Calculated properties

## o-HfO2 [Pca21, orthorhombic], oxygen-site carbon, charge +3, spin 1/2, on the O site with 4 Hf at a mean 2.18 Å, about C1 symmetry, nucleus: Hf with 6 O at 2.05 to 2.18 Å and 1 C at 2.35 Å, 2.35 Å from the atom with the most spin
r2SCAN on HSE06 geometries results
remark: the electron may be partly the host's own; the isotropic part lacks core polarization
isotropic component of the ¹⁷⁷Hf hyperfine tensor: 1.29 MHz
axial hyperfine constant b of hafnium-177 with A∥ = a + 2b: 3.82 MHz

## hafnium zirconium oxide HfZrO4 [Pc, monoclinic], hafnium-site germanium, polar orthorhombic phase, Hf and Zr in alternate (001) planes, charge +1, spin 1/2, about C1 symmetry, nucleus: Hf with 7 O at 2.01 to 2.60 Å, 2.6 Å from the atom with the most spin
DD-PBE0 on HSE06 geometries results
remark: the isotropic part lacks core polarization
isotropic component of the ¹⁷⁷Hf hyperfine tensor: -6.91 MHz
axial hyperfine constant b of hafnium-177 with A∥ = a + 2b: 0.32 MHz

## HfSiO4 [I41/amd, tetragonal], missing oxygen atom neighboring a missing oxygen atom, charge +1, spin 1/2, about C2v symmetry, nucleus: Hf with 6 O at 2.09 to 2.21 Å, 2.93 Å from the atom with the most spin
PBEsol on HSE06 geometries results
remark: hardly checked against measurements for such a metal; the orbital term is left out, and may be large; the isotropic part lacks core polarization
isotropic component of the ¹⁷⁷Hf hyperfine tensor: -19.3 MHz
axial hyperfine constant b of hafnium-177 with A∥ = a + 2b: 3.05 MHz